DFT results

* Ba2GaGeN (P21/m), electrons: r2SCAN with spin–orbit coupling (remark: The undoped crystal's own electrons and holes change the coefficient by 10 μV/K or more up to 10¹⁹ per cm³ at 300 K, up to 10²⁰ at 600 K and up to 10²⁰ at 900 K, and the second set's often at heavier doping and lower temperature too. Those values, of which some even have their sign reversed, hang on the gap, and on giving electrons and holes the same relaxation time. r2SCAN usually makes a gap too narrow. HSE06 gives these bands a gap of 0.37 eV) Seebeck coefficient α for a doping density of 1e+18/cm³ at room temperature 71 μV/K, Seebeck coefficient α for a doping density of 1e+19/cm³ at room temperature -207 μV/K, Seebeck coefficient α for a doping density of 1e+20/cm³ at room temperature -118 μV/K, Seebeck coefficient α for a doping density of 1e+21/cm³ at room temperature -29 μV/K
* Fe2GeO5 (#2): r2SCAN+U and HSE06 ε∞ 4.49, ionic part of the relative permittivity 9.74, index of refraction 2.12, n_max − n_min 0.105, below-bandgap Fresnel reflectance 0.129, electronic polarizability 11.4 Å³ per formula unit
* Ba3LaInSe6 (#167), at T = 300 K: r2SCAN+rVV10 cubic-to-harmonic force ratio in percent at classical thermal displacements 19, four-phonon percentage of the total scattering rate of heat-carrying phonons 6, wave-like tunneling share of κL in percent 17
* Ba2NiTe4O10Cl2 (#2): r2SCAN+U rms vibrational amplitude of barium along a single axis at T = 0 K 0.040 Å, rms vibrational amplitude of nickel along a single axis at T = 0 K 0.044 Å, rms vibrational amplitude of tellurium along a single axis at T = 0 K 0.037 Å, rms vibrational amplitude of chlorine along a single axis at T = 0 K 0.062 Å, rms vibrational amplitude of oxygen along a single axis at T = 0 K 0.063 Å